Simulation summary

Q: What does harmonic transition-state theory on rev-vdW-DF2 give for the reaction Mo((CH3)3CN)2Cl2* + AlH3* → Mo((CH3)3CN)2Cl* + AlH3Cl* on Mo(110) (remark: this method missed its lab check on barriers; a bond is so stretched that an adsorbate may be little more than its pieces; a lower path, on which other bonds change too, may exist; a lower minimum than the products' lies just after the saddle; the barrier may be far too high, as the path may not begin at the reactant's lowest pose)?
A: The log10 kb (s⁻¹ per site, unit coverages) at 300 °C is 8.1.